Calculated properties

| crystal | space group | method | result |
|---|---|---|---|
| Ba2YBiO6 | C2/m | DFT (PBE) | total magnetic moment per atom 0.00 Bohr magnetons per atom |
| LuCoH3 | Cmcm | a test of r²SCAN's magnetic order (no splitting calculated) | average altermagnetic spin splitting (HSE06) 0.000 eV |
| NaMoSi2O6 | P-1 | r2SCAN meta-GGA | mass density 4.06 g cm⁻³; atomization energy per atom 5.88 eV per atom |
| Rb3AgI4 | P-42_1c | HSE06 hybrid DFT | calculated smallest direct gap 4.15 eV |
| CaFe4As2 | Cmmm | r2SCAN meta-GGA | mass density 5.87 g cm⁻³; E_hull (compound itself excluded from the hull) 99 meV/atom; atomization energy per atom 4.10 eV per atom; D(E_F) 0.66 per eV per atom |
| BaPdF4 | Cmc21 | r2SCAN meta-GGA | total magnetic moment per atom 0.00 Bohr magnetons per atom |
| Na5Mg2Mn5O14 | Cmcm | r²SCAN+rVV10 | formation energy per atom -2.24 eV per atom |
| AuAsTe | Pca2_1 | r²SCAN+D4 | calculated difference between the minimum direct gap and the fundamental band gap of the freestanding monolayer 0.20 eV; monolayer ionization potential 5.14 eV; vacuum level difference across the freestanding monolayer 0.31 eV; calculated band gap increase from bulk to freestanding monolayer 0.77 eV; net sheet magnetisation of a free-standing layer 0 μB per nm² |